First-principles data

- A15 Ta3Si: PBE volume per atom 17 Å3/atom
- CrNbS4 (P-6m2): rVV10 (remark: doubtful) lattice parameter a 3.241 Å, lattice constant c 12.14 Å, density 4.109 g/cm3, average nearest-neighbor distance 2.417 Å, min. Nb–1NN distance 2.475 Å, longest center-to-vertex distance in the Nb coordination polyhedron 2.475 Å
- hafnium tantalum niobium carbide HfTa4NbC6 (P3m1, No. 156), uniaxially strained by -1.2% along [11-20]: PET-OMat-S (machine-learned potential) ΔE vs. the undeformed cell 2.124 meV atom⁻¹, uniaxial tensile stress (negative in compression) -4.998 GPa
- SnSi2O6 (C222, No. 21): PBEsol density 3.081 g/cm3, average nearest-neighbor distance 1.653 Å, lattice parameter a 5.217 Å, unit-cell edge length b 9.534 Å, lattice constant c 5.869 Å, mean distance d_avg of the 4 nearest atoms from the Sn site 1.929 Å